Calculated properties

According to HSE06 hybrid DFT, La3Cr2N6 (I4/mmm) has a density of states within about 0.4 eV of the Fermi level of 0.286 states/eV per atom and a spin polarisation near the Fermi level of 91.77 %.
According to DFT (PBEsol), a Mg substitutional on Hf in hafnium diboride (P-3m1) (substitution level 1/18) has a density of states within about 0.4 eV of the Fermi level of 0.076 states/eV per atom.
At the HSE06 hybrid DFT level, an Au substitutional on Pd (site 2 of 3) in La2Pd4AgSi3 (P-4m2) (substitution level 1/16) shows a density of states within about 0.4 eV of the Fermi level of 0.424 states/eV per atom.
According to DFT (PBEsol), a Si substitutional on P in CaAg4P2 (Cmmm) (doped with 25% silicon) has a density of states within about 0.4 eV of the Fermi level of 0.237 states/eV per atom.
At the r2SCAN meta-GGA level, In substituting for Ge in Pt4GeSi (P4/mmm) (1 in 4) shows a density of states within about 0.4 eV of the Fermi level of 0.277 states/eV per atom.
At the r2SCAN meta-GGA level, Rh substituting for Cu in CaCu2O3 (Pmmn) (12.5% Rh) shows a density of states within about 0.4 eV of the Fermi level of 0.399 states/eV per atom.
According to HSE06 hybrid DFT, a neutral Hf-on-Pt antisite defect in HfPtPd2 (P4/mmm) (periodic cell with 32 atoms) (remark: doubtful: the average over energy may be far from the value at the Fermi level itself, and can even change the other way) has a density of states within about 0.4 eV of the Fermi level of 0.254 states/eV per atom.
According to r²SCAN+rVV10+SOC, Ti5TaC5 (P-1) has a density of states within about 0.4 eV of the Fermi level of 0.346 states/eV per atom.
At the r2SCAN meta-GGA level, a neutral Mo-on-W antisite defect (next to 6 Ag, 2 Ir and 4 W) in WMoIrAg (Pmm2) (periodic cell with 32 atoms) shows a density of states within about 0.4 eV of the Fermi level of 0.709 states/eV per atom.
At the SG4 level, a neutral Al vacancy in Pt3NiCuAl3 (R3) (32-atom cell) shows a density of states within about 0.4 eV of the Fermi level of 0.414 states/eV per atom.
At the DFT (PBEsol) level, a Ti substitutional on Ru in BiRuF6 (R-3) (substitution level 1/4) shows a density of states within about 0.4 eV of the Fermi level of 0.595 states/eV per atom and a largest spin moment on one atom of 0.540 μB.
At the HSE06 hybrid DFT level, CaCuO2 (Cmmm) shows a density of states within about 0.4 eV of the Fermi level of 0.167 states/eV per atom.
According to r2SCAN meta-GGA, neutral interstitial Ba in BaSrPd2Ga2 (P-3m1) (periodic cell with 24 atoms) has a density of states within about 0.4 eV of the Fermi level of 0.611 states/eV per atom.
At the DFT (PBEsol) level, a neutral W vacancy (site 2 of 3) in VW5N6 (P-6m2) (periodic cell with 48 atoms) shows a density of states within about 0.4 eV of the Fermi level of 0.420 states/eV per atom.
According to r2SCAN meta-GGA, Ca5Ir3S6O6 (P-62m) (remark: doubtful: the cells may be in different spin or electronic states, so their differences needn't come from the stated change) has a density of states within about 0.4 eV of the Fermi level of 0.395 states/eV per atom.
At the DFT-LDA level, a neutral Sn vacancy in LaAg2Sn2 (I4/mmm) (periodic cell with 25 atoms) shows a density of states within about 0.4 eV of the Fermi level of 0.383 states/eV per atom.
At the DFT (PBEsol) level, a neutral Y vacancy in Mg3Y3CuGe2 (P-62m) (27-atom cell) shows a density of states within about 0.4 eV of the Fermi level of 0.386 states/eV per atom.
At the DFT (PBEsol) level, SrPd2Ga3 (P6/mmm) shows a density of states within about 0.4 eV of the Fermi level of 0.512 states/eV per atom, a shear modulus (Hill average) of 40.99 GPa, a Young's modulus (Hill average) of 107.5 GPa, an elastic constant C11 of 135.6 GPa, an elastic constant C12 of 54.04 GPa and an elastic constant C13 of 78.75 GPa.
At the r²SCAN+SOC level, a Sn substitutional on Ta in Ti2Ta2C3 (P-1) (substitution level 1/8) shows a density of states within about 0.4 eV of the Fermi level of 0.325 states/eV per atom.
At the DFT (PBEsol) level, a neutral Sn-on-Ir antisite (site 2 of 3) in Ca2Ir4Ga3Sn (P-4m2) (30-atom cell) shows a density of states within about 0.4 eV of the Fermi level of 0.438 states/eV per atom.
According to HSE06 hybrid DFT, zirconium diboride (P-3m1) has a density of states within about 0.4 eV of the Fermi level of 0.080 states/eV per atom.
According to HSE06 hybrid DFT, As substituting for Ge in a sheet of GeSbTe3 (14.3% As) has a density of states within about 0.4 eV of the Fermi level of 0.420 states/eV per atom.
At the optB88-vdW level, a neutral Nb vacancy in Nb2VSi2 (P4/mbm) (periodic cell with 30 atoms) shows a density of states within about 0.4 eV of the Fermi level of 0.625 states/eV per atom.
According to HSE06 hybrid DFT, Co substituting for Ti in MgScTiS4 (Imma) (1 in 4) has a density of states within about 0.4 eV of the Fermi level of 0.003 states/eV per atom, a net spin moment of the cell of 5 μB and a largest spin moment on one atom of 2.646 μB.
At the HSE06 hybrid DFT level, Ag3Sn (I4/mmm) shows a density of states within about 0.4 eV of the Fermi level of 0.241 states/eV per atom.
According to DFT (PBEsol), a neutral Al-on-Au antisite in Y3Au2Al (P4/mmm) (24-atom cell) has a density of states within about 0.4 eV of the Fermi level of 0.648 states/eV per atom.
At the HSE06 hybrid DFT level, a neutral Ru-on-vanadium antisite defect in VRuCoPt (Pmmm) (periodic cell with 32 atoms) shows a density of states within about 0.4 eV of the Fermi level of 0.513 states/eV per atom.
At the r2SCAN meta-GGA level, BaSr2Au3In9 (Fmm2) shows a density of states within about 0.4 eV of the Fermi level of 0.383 states/eV per atom and an energy of mixing from BaAuIn3 and SrAuIn3 in the I4mm structure of 2.580 meV/atom.
According to DFT (PBEsol), a neutral S-on-Se antisite (site 2 of 2) in La4IrSe2S (P2/m) (32-atom cell) has a density of states within about 0.4 eV of the Fermi level of 0.690 states/eV per atom.
According to r²SCAN+SOC, a Si substitutional on Pt in B20 PtAl (doped with 6.25% silicon) has a density of states within about 0.4 eV of the Fermi level of 0.212 states/eV per atom.
According to TM, MgPtAgGa (F-43m) (remark: doubtful) has a density of states within about 0.4 eV of the Fermi level of 0.325 states/eV per atom.
According to r2SCAN meta-GGA, Ta2Mo2SSe6I (Cm) (far pair) (remark: doubtful: the average over energy may be far from the value at the Fermi level itself, and can even change the other way) has a density of states within about 0.4 eV of the Fermi level of 0.347 states/eV per atom.